Computed values

1. (001) ZnSbN surface [Cm], outermost layer N, subsurface N and Sb: r2SCAN+rVV10 electron work function 4.65 eV
2. (100) Hf<sub>4</sub>N surface [Pm-3m], outermost layer 2 Hf, subsurface Hf<sub>2</sub>N: r2SCAN electron work function 3.94 eV
3. Mg2ZnTe3 [Cc], interstitial H, in the growth that favours it most: r2SCAN+rVV10 with HSE06 band edges formation energy E<sub>f</sub> of the defect with charge +1 for a Fermi level at the top of the valence band 0.79 eV, formation energy E<sub>f</sub> of the defect with charge -1 for a Fermi level at the top of the valence band 3.17 eV
4. (101) GaCd<sub>2</sub>CuSe<sub>4</sub> surface [I-42m], outermost layer a half layer of Cu, subsurface Se: r2SCAN+rVV10 displacement of surface copper atoms away from the middle of the slab -1.12 Å